1. anatase TiO2 (101) (bulk I41/amd, free-standing slab, 4 cation layers), 2×1 cell, with 1 H2O taken up on each face per 39 Å² cell: LDA on r²SCAN+rVV10 geometries (remark: not checked against measurements; these methods wrongly put other TiO2 phases below rutile) energy relative to the bulk rutile (P42/mnm) phase and free H2O at 0 K 57.4 meV per cation, energy of the crystal that it was cut from relative to the bulk rutile (P42/mnm) phase -35.8 meV per cation